DFT results

scalar-relativistic Hartree-Fock gives the Kr + La system (two neutral atoms in free space) (ΔE = E_pair − ΣE_atom, lowest electronic state identified) (remark: not checked against measurements) a V(r = 0.8 Å) of 604.2 eV, a V(r = 0.9 Å) of 390.6 eV, a V(r = 1 Å) of 265.5 eV, a V(r = 1.1 Å) of 186.0 eV, a V(r = 1.2 Å) of 132.2 eV and a V(r = 1.3 Å) of 94.45 eV. transition-state theory on ωB97M-V//r2SCAN+rVV10 gives the reaction HfCl3* → HfCl2* + Cl* (further dissociation; following HfCl4 → HfCl3* + Cl*; the grafted Hf is bonded to two O of the surface) on bare m-ZrO2(-111) (in-plane supercell area 1.33 nm²) (remark: not checked against measurements) a decadic logarithm of the kinetic constant for passing over the barrier, k in s⁻¹, at 100 °C of 2.3, a decadic logarithm of the kinetic constant for passing over the barrier, k in s⁻¹, at 200 °C of 4.5, a decadic logarithm of the kinetic constant for passing over the barrier, k in s⁻¹, at 300 °C of 5.9 and a decadic logarithm of the kinetic constant for passing over the barrier, k in s⁻¹, at 400 °C of 6.9. r2SCAN+rVV10 predicts that the reaction Si-CH3 + HCl → Si-Cl + CH4 of one molecule with one Si-CH3 bond in a-SiCN:H (39 at.% H, Si36N22C28H54) (at one 1.87 Å bond picked for a low transition state and for a low product, with the attacked Si bonded to 2 N and 2 C, and the leaving C to 3 H and 1 Si at angles of 110°, 111° and 113° to the bond, at the transition state) (remark: the glass is a bond-switching model; the highest of 2 saddles) has a partial-Hessian imaginary frequency (remaining host atoms fixed) of 495 1/cm, a Si–C distance for the scissile bond (attacked to departing atom) of 2.11 angstrom, a distance between the attacked Si and the Cl of the molecule of 3.53 angstrom, a separation between the incoming molecule's Cl and the transferred H of 1.76 angstrom and a C···H distance (leaving atom to transferred atom) of 1.26 angstrom. ωB97M-V/SMD//B3LYP-D4 gives the aqueous etch step in which OH⁻ breaks the Si-O bond of the SiF3-OSi(CH3)3 cluster (a model for a silylated oxide or low-k layer) (extra explicit waters: 3, etchant: 1 M, mechanism: associative) (remark: this method missed its lab check; in ωB97M-V/SMD it lies below a neighboring minimum, so is no barrier from that side) a ΔG(isolated reactants → Si–O cleavage TS4) at 25 °C of -19.4 kJ mol⁻¹. r2SCAN on r2SCAN+rVV10 geometries gives a surface N atom (bonded to 3 Si, and to Hf of the adsorbate; 1.2 Å below the adsorbate-free surface's top heavy atom) beside the adsorbed product of the step N-Hf(NH2)(NMe2)2* + NH3 → N-Hf(NH2)2(NMe2)* + HNMe2 (earlier: Hf(NMe2)4 binds at N-H and loses NMe2 as HNMe2, then NH3 replaces the grafted group's NMe2 with NH2, releasing HNMe2) on (0001)-oriented β-Si3N4 with surface concentrations of 6.0 × 10¹⁴ NH2/cm² and 6.0 × 10¹⁴ NH/cm² (at a coverage of 0.67/nm²) (remark: the product may have lower forms) a ground-state Bader charge of N of -2.30 e and a final-state Bader charge of N, including the core-hole charge of -1.73 e. optB88-vdW//r2SCAN+rVV10 gives the reaction O-H* + Ru(tmm)(CO)3 → O-Ru(CO)3(tmm·H)* (Ru(tmm)(CO)3 = tricarbonyl(trimethylenemethane)ruthenium) at a full inhibitor layer of aniline (bound by aniline + OH* → C6H6N* + H2O; 3.8 per nm²), less one molecule per cell, on disordered RuO2 layer on Ru(0001), with 3.8 OH per nm² (a model of ruthenium's native oxide) (in-plane cell area 1.57 nm²) (remark: not checked against measurements; its electronic state is in doubt; one patch of a glass that a learned potential made; other bonds change too) a ΔEr for forming the adsorbed products from the non-interacting reactants of -0.56 eV. r2SCAN+rVV10 gives an isolated slab with 7 metal-atom layers built from bulk P21/c HfO2 in the (100) orientation (clean slab) (remark: not checked against measurements) a vertical distance from cation layer 1 to cation layer 2, counted from the face where the vacuum level is higher of 2.188 angstrom, a vertical distance from cation layer 2 to cation layer 3, counted from the face where the vacuum level is higher of 2.785 angstrom, a vertical distance from cation layer 3 to cation layer 4, counted from the face where the vacuum level is higher of 2.234 angstrom, a vertical distance from cation layer 4 to cation layer 5, counted from the face where the vacuum level is higher of 2.781 angstrom, a vertical distance from cation layer 5 to cation layer 6, counted from the face where the vacuum level is higher of 2.206 angstrom and a vertical distance from cation layer 6 to cation layer 7, counted from the face where the vacuum level is higher of 2.733 angstrom. PBE0-D3(BJ)//ωB97X-D3(BJ) gives gaseous TaOI2 (name: diiodooxotantalum) (remark: not checked against measurements; a ground state's spin is unsure; probably a little low, as the bonds to iodine come out too short) a vertical detachment energy of the anion of 2.15 eV. B2GP-PLYP-D3(BJ)//ωB97X-D3(BJ) gives electron-impact ion-pair formation from gas-phase ClCN giving N⁺ and CCl⁻ (parent molecule: cyanogen chloride) (remark: not checked against measurements) a thermochemical onset at 0 K of 21.23 eV. r2SCAN predicts that Sn replacing N at the I2 fault, (0001) plane, in gallium mononitride (GaN) in P63mc (in the q = -1 charge state) has a Bader charge on Sn at the site closest to the fault plane of -0.54 e, a nearest-neighbour distance of Sn at the site closest to the fault plane of 2.326 angstrom, a tin Bader net charge away from the fault (bulk-like site) of -0.60 e and a nearest-neighbor distance of Sn far from the fault of 2.331 angstrom. r2SCAN+rVV10 predicts that a gain peak (mostly the antisymmetric C-H stretch of CH3 bonded to C) in the infrared difference spectrum (after less before, reacting groups only, field normal to the surface, 20 cm-1 line width) of the step O-H* + Hf(NEtMe)4 → O-Hf(NEtMe)3* + HNEtMe on α-cristobalite SiO2(101) with 4.9 single silanols per nm² (1.6 nm² cell) (remark: not checked against measurements; the product may have lower forms) has an increase in infrared intensity per cell (equivalent single line of the same height) of 43 km/mol. optB88-vdW//r2SCAN+rVV10 gives the reaction O-H* + Hf(NO3)4 → O-Hf(NO3)3* + HNO3 on amorphous Al2O3 with 7.2 OH per nm² (1.11 nm² cell) (remark: not checked against measurements; one patch of a glass that a learned potential made; other bonds change too; the slab has a lower form) a ΔEr for forming the adsorbed products from the non-interacting reactants of -1.49 eV, a ΔE, separated reactants → separated products of -0.80 eV and a product desorption energy of 0.69 eV. HSE06 on r2SCAN+rVV10 geometries gives polar orthorhombic (Pca21) Hf0.5Zr0.5O2 with Ge on 6.25% of the cation sites (film constrained in plane to the (001) net of the polar phase, biaxially strained by +1%, own lowest-energy orientation, alloy modeled by one Hf15Zr15Ge2O64 SQS) (remark: not checked against measurements) a highest occupied state relative to that of the polar Pca2_1 film (anion alignment) of -0.01 eV and a CBO with respect to the polar Pca21 film, aligned at the anions of -0.01 eV. ωB97M-V without VV10//ωB97X-D3(BJ) predicts that gaseous TeI4 (name: tellurium tetraiodide) (remark: not checked against measurements) has a mean static electronic polarizability volume α′ of 30.9 Å^3. rev-vdW-DF2 predicts that single In atom on free-standing monolayer 1H-TaS2 with a single Ta vacancy (adsorbed state, relaxed) (remark: the same calculation in r2SCAN+rVV10 missed its lab check) has a d⊥ from the sheet mid-plane of 3.20 angstrom. HSE06 on r2SCAN+rVV10 geometries gives In-doped wurtzite Al0.75Sc0.25N with In on 2.08% of cation sites (zero pressure, one Al35Sc12InN48 SQS) (remark: this method missed its lab check) a computed Eg (counting any defect levels) of 4.84 eV. HSE06 on r2SCAN geometries predicts that an O atom (bonded to 1 In and 2 Ga; 2.46 Å from the defect) at an O vacancy (charge +2; the missing O was bonded to 1 Ga and 2 Zn; nearest metals Zn at 2.0 Å, Ga at 2.1 Å, Zn at 2.3 Å, In at 3.5 Å and Ga at 3.6 Å) in amorphous In-Ga-Zn-O (In:Ga:Zn = 4:2:3) (remark: such values missed their lab check; a learned potential made the glass) has a ¹⁷O QCC (C_Q) of 5.83 MHz. HSE06 predicts that Pd on Si's site next to interstitial H in diamond cubic Si in Fd-3m (net spin 1 μB at charge 0 and 0 μB at charge -1) (remark: the spin is unsure) has an acceptor level (0/-1) above Ev of 0.81 eV and an acceptor level (0/-1) below Ec of 0.33 eV. r2SCAN predicts that an O atom (bonded to 3 Ga; 3.28 Å from the defect) at an O vacancy (charge +2; the missing O was bonded to 3 Ga; nearest metals Ga at 2.0 Å, Ga at 2.2 Å, Ga at 2.4 Å, Zn at 3.1 Å and Ga at 3.1 Å) in amorphous gallium-zinc oxide (2:1 Ga:Zn) (remark: not checked against measurements; a learned potential made the glass; without the cell's charged background, about 0.2 eV higher per unit of positive charge; with the core hole its sign may differ) has an initial-state chemical shift of the O 1s binding energy from its mean in the defect-free film of 0.26 eV and an O 1s binding energy shift in the initial-state approximation, relative to the same atom without the defect of 0.49 eV. r2SCAN predicts that Cl at an interstitial site (Cl_i) in paratellurite (tellurium(IV) oxide) has a Bader charge of the Cl atom in charge state +1 of 0.16 e and a Bader charge of the Cl atom in charge state -1 of -0.58 e. binary-encounter-Bethe (BEB) theory on Hartree-Fock orbitals with an ωB97M-V threshold gives gaseous VBr4 (name: vanadium tetrabromide) (remark: not checked against measurements; its ionization threshold is unsure; Hartree-Fock's electronic state may differ from DFT's) a σ_ion (total, electron impact, 70 eV) of 17.9 Å², a σ_ion (total, electron impact, 100 eV) of 17.0 Å², a σ_ion (total, electron impact, 200 eV) of 13.0 Å², a σ_ion (total, electron impact, 500 eV) of 7.43 Å² and a σ_ion (total, electron impact, 1000 eV) of 4.46 Å². rev-vdW-DF2 predicts that SiHCl3 adsorbed on Mo(110) (remark: some starts fell apart, so it may be short-lived) has an adsorption-induced change in zero-point energy of 0 eV, a total net Bader charge summed over the adsorbate atoms of -0.16 e, an adsorption-induced work function change at a coverage of one adsorbate per 1.12 nm² of -1.02 eV and a highest adsorbate normal-mode frequency (harmonic approximation) of 2205 1/cm. ωB97M-V/SMD//B3LYP-D4 with no outer waters gives aqueous [TiO(C2H3O2)2(H2O)2] (distorted pentagonal bipyramidal, singlet, ligand bound by 4 carboxyl O; ligand, in any protonation state: acetate) a highest occupied MO energy of -10.967 eV, an energy of the lowest unoccupied molecular orbital (which may be diffuse) of 0.659 eV, a solvation free energy (continuum model) of -149.1 kJ mol⁻¹ and a molecular dipole moment of 12.57 D. transition-state theory on r2SCAN+rVV10 predicts that the reaction HfCpCl3 → Hf(C5H5)Cl2* + Cl* (HfCpCl3 = trichloro(cyclopentadienyl)hafnium) at a full inhibitor layer of acetylacetone (enol) (bound by Hacac → C5H7O2* + ½ H2; 2.5 per nm²), less one molecule per cell, on Ru(0001) (clean surface) (1.57 nm² supercell, gas pressure 10 Pa) (remark: not checked against measurements; an unconfirmed saddle; the inhibitors move aside, over an unknown barrier; with estimated vibrations) has an Arrhenius activation energy referenced to the adsorbed state at 250 °C of 0.40 eV, a log10 of the first-order pre-exponential factor for reaction of the adsorbed species in s⁻¹ at 250 °C of 13.1, a base-10 logarithm of the unimolecular rate constant from the adsorbed state in s⁻¹ at 250 °C of 9.3, a decadic logarithm of the reverse reaction rate constant, k in s⁻¹, at 250 °C of 3.3 and a log10(forward TOF / s⁻¹) at 250 °C, without the back reaction of 4.1. r2SCAN with a full core hole gives an O atom (neighbours Zn at 1.90 Å (which has 4 O), In at 2.10 Å (6 O), In at 2.21 Å (6 O)) in amorphous In-Ga-Zn-O (In:Ga:Zn = 1:1:2) (melt-quench model no. 1, without defects, 1 eV smearing, energy calibration from the experimental ZnO peak position) (remark: such values missed their lab check; a learned potential made the glass) an oxygen K-edge XAS onset (0.25 Mb cross-section threshold) of 531.17 eV, a center of mass of the O K-edge XAS spectrum between 528 and 548 eV of 538.16 eV, a X-ray absorption peak energy Ep (O K edge, 1st of 2 peaks) of 533.1 eV and an O K-edge absorption peak energy (2nd of 2 peaks) of 538.0 eV. ωB97X-D3(BJ) predicts that gaseous RuOF4⁺ (doublet, cation of: tetrafluorooxoruthenium) has a zero point energy (ZPE) of 0.387 eV, a lowest harmonic frequency of 101 1/cm and a highest ν_harm of 1201 1/cm. PBEsol gives a substitutional Y impurity (YPt) in platinum (Pt) in Fm-3m (remark: this method missed its lab check) an Ω_rel of 7.0 Å^3, a slope of the defect formation energy versus biaxial strain in the (111) plane (tensile positive) of -99 meV/% and a strain coefficient of the formation energy for uniaxial stress along [100], tension positive of -22 meV/%. r2SCAN+rVV10 on rescaled rev-vdW-DF2 geometries gives Si in place of one Ru atom 0.2 Å below the Ru/Si-terminated CsCl-type RuSi(110) surface (remark: the same calculation in rev-vdW-DF2 missed its lab check on pure metals) a Si_Ru defect formation energy with chemical potentials from solid Si and solid Ru of 1.96 eV and an energy change on moving the impurity to this site from an equivalent site 4.2 Å below the surface of -1.88 eV. r2SCAN predicts that an O atom (bonded to 4 Zn; 3.08 Å from the defect) at an O vacancy holding two H (charge +2; as one H on metal and a hydroxyl; the missing O was bonded to 1 Ga and 3 Zn; nearest metals Ga at 1.9 Å, Zn at 1.9 Å, Zn at 2.1 Å, Zn at 2.8 Å and Zn at 3.3 Å) in amorphous gallium-zinc oxide (1:2 Ga:Zn) (remark: such values missed their lab check; a learned potential made the glass) has a ¹⁷O QCC (C_Q) of 2.16 MHz and an electric-field-gradient (EFG) asymmetry η of 0.35. DD-PBE0 predicts that oxygen vacancy in low-density amorphous InGaZnO4 (5.24 g/cm³) (mean across sites) (remark: a learned potential made the glass; not checked against measurements) has a transition level (+2/0) below Ec of 0.72 eV, an E_CBM − ε(+2/0), with any energy-lowering hop made in each charge state of 0.57 eV and a (+2/0) level depth below EC, both charge states fixed at one site of 0.77 eV. harmonic transition-state theory on RPBE//rev-vdW-DF2 predicts that the surface reaction HBr(ads) → Br(ads) + H(ads) on Si-terminated t-WSi2(112), t = tetragonal has a 200 °C forward rate constant, log10(k/s⁻¹) of 12.0, a 300 °C forward rate constant, log10(k/s⁻¹) of 12.0, a 400 °C forward rate constant, log10(k/s⁻¹) of 11.9, a log10 of the reverse rate constant in s⁻¹ at 300 °C, per site at unit coverages of -3.5 and a log10 of the reaction probability per incident gas molecule at 300 °C of -2.8. r2SCAN ΔSCF on r2SCAN+rVV10 geometries gives a surface Ti atom (bonded to 5 N, and to N of the adsorbate; 0.1 Å below the adsorbate-free surface's top heavy atom) beside intact adsorbed Hf(NMe2)4 on clean TiN(100) surface (at a coverage of 0.86/nm²) (remark: its lab check passed, but had no case like this; its calibration, in a metal, may not carry over) a Ti 2p3/2 BE (vs. EF, one-point calibration to experiment) of 454.63 eV.